Simulation summary

amorphous indium gallium zinc oxide with an atomic ratio of In:Ga:Zn = 3:1:1, O atom (neighbours Zn at 1.90 Å (which has 4 O), Zn at 1.91 Å (5 O), In at 2.01 Å (4 O); 1.8 Å from the defect) at an O vacancy holding one H (charge -1; as H on metal; the missing O was bonded to 2 In and 2 Zn; nearest metals Ga at 1.6 Å, In at 1.6 Å, Zn at 2.1 Å, Ga at 3.2 Å and Zn at 3.4 Å) by r2SCAN (remark: not checked against measurements; a learned potential made the glass; it may ionize in a larger cell; metals trap two of the electrons, and in HSE06 such forms are almost never as stable as charge +1; without the cell's charged background, about 0.2 eV higher per unit of positive charge; with the core hole its sign may differ) -> initial-state contribution to the O 1s binding energy shift from the average over O atoms in the defect-free film -1.30 eV, initial-state contribution to the O 1s binding energy shift, referenced to the same atom with no defect present -1.36 eV
lead-doped germanium (Fd-3m) with a substitutional dopant concentration of 6.8×10²⁰ cm⁻³ (1.56 at.%), periodic array of neutral dopants, at the undoped r2SCAN lattice, no spin-orbit coupling, conduction band edge taken at L by TASK on r2SCAN geometries (remark: not checked against measurements) -> energy of the Γ valley above the CBM (undoped) -0.077 eV, doping-induced shift of the Γ valley relative to the conduction band edge 0.011 eV, energy above the CBM of the electron valley 0.81 of the way from the zone center to X, without doping 0.439 eV, doped-minus-undoped energy of the conduction valley at fraction 0.81 along Γ–X, each referenced to its own band edge -0.004 eV
clean Si(100)-p(2×2) with buckled dimers, C atom (bonded to H, 2 C and Mg; one of 4 alike) of intact adsorbed MgCp2, coverage 0.85 per nm² by HSE06 ΔSCF on r2SCAN+rVV10 geometries (remark: its lab check passed, but had no case like this; partly dissociated, with a bond stretched by over 18%; less sure, as electrons probably drifted into a level that the hole pulls down) -> C 1s XPS binding energy referred to the vacuum level of the surface before adsorption and calibrated to a single measured peak 289.94 eV
H<sub>2</sub> adsorbed on Rh(111) already carrying 7.9 O adatoms per square nanometre, 1.01 nm² cell by RPBE//rev-vdW-DF2 (remark: the same calculation in rev-vdW-DF2 missed its lab check on clean surfaces; it may split as it lands; it binds differently on the clean surface) -> adsorption energy relative to that on the clean surface (positive = destabilized) 0.24 eV